crystal; space group; system; theory; remark; result
ZrNi5Al4; P4/mmm; (110) surface, 6.1 Å film; HISS; doubtful: it includes the strain energy of another functional's geometry; specific surface energy 1.71 J m⁻²
monoclinic Tl₂TiCl₂Br₄; C2/m, #12; -; PBEsol; -; direction-averaged hole mass mh (harmonic mean) 0.686 m_0
Ti4NiGaN2; P-6m2; -; r2SCAN+rVV10; doubtful: it includes the strain energy of another functional's geometry; ΔEf -1.24 eV per atom
Ti4Nb3; P21/m; neutral Ti-on-Nb antisite (site 2 of 3), 28-atom cell; WC; -; density of states N(E) averaged over approximately EF ± 0.4 eV 1.576 states/eV per atom